[SevenNet-l3i5 (machine-learned potential)] In2HfSiO7 (Cm): modulus of rigidity (Hill average) = 39.85 GPa, VRH Young's modulus = 106.8 GPa, Poisson's ratio (Hill) = 0.341, longitudinal wave speed c_L in a polycrystal = 5.279 km s⁻¹, transverse elastic wave velocity in the polycrystal = 2.596 km s⁻¹, θ_D from the mean sound velocity = 360.1 K